formula & space group & method & result \\
\hline
GaB$_5$N$_5$P & No. 156 & r2SCAN+D3(BJ) & ρ 3.086 g cm⁻³; average distance from each atom to its closest neighbor 1.627 Å; a-axis length 2.596 Å; c lattice constant 20.73 Å; mean Ga-site bond distance (CN = 3) 1.870 Å \\
RhCuAl$_4$ & No. 123 & PBEsol & ρ 4.626 g cm⁻³; average distance from each atom to its closest neighbor 2.524 Å; a-axis length 4.240 Å; c lattice constant 5.479 Å; mean Rh-site bond distance (CN = 10) 2.567 Å \\
Y$_4$Sc$_2$InBN$_8$ & No. 6 & PBE & ρ 5.004 g cm⁻³; average distance from each atom to its closest neighbor 2.056 Å; a-axis length 5.938 Å; lattice constant b 3.459 Å; c lattice constant 11.11 Å; β angle of the conventional unit cell 96.40 deg \\
HfSnO$_4$ & No. 164 & PBE & ρ 3.336 g cm⁻³; average distance from each atom to its closest neighbor 1.939 Å; a-axis length 6.319 Å; c lattice constant 10.40 Å; mean Sn-site bond distance (CN = 4) 1.936 Å \\